DFT results

PET-OMat-S (machine-learned potential) predicts that trigonal Pt2PdNi3 [P3m1] has an energy of formation of 0.02 eV/atom.

r²SCAN gives orthorhombic ordered Hf0.5Ti1.5Ga [Pmc21] an energy of formation of -0.39 eV/atom.

rev-vdW-DF2 predicts that a two-dimensional structure of monoclinic HfZr2STe5 [Cm] (1 layer) has an energy of formation of -0.91 eV/atom.

LDA gives tetragonal Ti2TaSn [P4/mmm] (remark: doubtful: it includes the strain energy of another functional's geometry) an energy of formation of -0.29 eV/atom.

HSE06 gives Ba2Cu2Cd2S5 [C2/m] an energy of formation of -1.22 eV/atom.

HSE06 predicts that monoclinic ordered TiIrSi0.75Ge0.25 [Pm] (remark: doubtful: the cells may differ in a second way, such as a distortion that only some of them made, so their differences needn't come from the stated change) has an energy of formation of -1.08 eV/atom.

r²SCAN predicts that tetragonal Rb2MgI4 [I4/mmm] has an energy of formation of -1.62 eV/atom.

r2SCAN+D3(BJ) predicts that Hf2SiAsTe2 [P-4m2] has an energy of formation of -0.86 eV/atom.

HSE06 gives tetragonal MgTl2SiSe4 [I-42m] an energy of formation of -0.75 eV/atom.

r²SCAN gives orthorhombic Cs2Ni3S4 [Fmmm] an energy of formation of -0.91 eV/atom.

MACE-MPA-0 (machine-learned potential) gives PuPt2Si2 [P4/nmm] (remark: not the ground state) an energy of formation of -0.95 eV/atom.

PBEsol gives Sr4TaSbN2O6 [Amm2] an energy of formation of -2.28 eV/atom.

PBEsol gives monoclinic YScTe3 [P21/m] an energy of formation of -1.29 eV/atom.

r2SCAN+D3(BJ) gives monoclinic InSb3STe5 [Cm] an energy of formation of -0.23 eV/atom.

HSE06 predicts that Ba3Pd2PtMn3Ga3 [Cm] (remark: doubtful: it includes the strain energy of another functional's geometry) has an energy of formation of -0.54 eV/atom.

vdW-DF2 predicts that tetragonal RhPtNi2 [P4mm] (remark: doubtful: it includes the strain energy of another functional's geometry) has an energy of formation of 0.17 eV/atom.